1. Ti2SiGe3 (C2): vdW-DF2 (remark: doubtful: it includes the strain energy of another functional's geometry) formation enthalpy -0.04 eV atom⁻¹